Calculated properties

orthorhombic Ce2HfO6 (Immm) / revPBE (remark: doubtful: it includes the strain energy of another functional's geometry) / energy relative to the P-3m1 structure: 8.23 meV/atom
BiSe (P21/c) / PBEsol (remark: doubtful: it includes the strain energy of another functional's geometry) / energy relative to the P-3m1 structure: 131.5 meV/atom
cubic SbTe (Fm-3m), initial space group R-3m / PBE+D3(BJ) / energy relative to the P-3m1 structure: 105.3 meV/atom
Na2NiO2 (P21/m) / vdW-DF-cx / energy relative to the P-3m1 structure: -272.9 meV/atom
rhombohedral Cd2SeTe (R3m) / r2SCAN+rVV10 (remark: doubtful: it includes the strain energy of another functional's geometry) / energy relative to the P-3m1 structure: -91.36 meV/atom
hexagonal lanthanum(III) oxide (La2O3) (P6/mmm), initialized in the P321 phase / PBEsol / energy relative to the P-3m1 structure: 248.7 meV/atom
trigonal H2CdO2 (P3m1) / HSE06 (remark: doubtful: it includes the strain energy of another functional's geometry) / energy relative to the P-3m1 structure: 196.9 meV/atom
Na2VF6 (C2/m) / PET-OMat-S (machine-learned potential) / energy relative to the P-3m1 structure: -24.86 meV/atom
hexagonal SiSn (P63/mmc) / revPBE (remark: doubtful: it includes the strain energy of another functional's geometry) / energy relative to the P-3m1 structure: 170.0 meV/atom
hexagonal gadolinium(III) oxide (Gd2O3) (P6/mmm) / r2SCAN (remark: doubtful: it includes the strain energy of another functional's geometry) / energy relative to the P-3m1 structure: 208.9 meV/atom
tetragonal SnSi2 (I4/mmm) / GFN1-xTB (tight binding) / energy relative to the P-3m1 structure: 90.31 meV/atom
β-cuprous iodide (P63mc) / PBE+D2 / energy relative to the P-3m1 structure: 9.53 meV/atom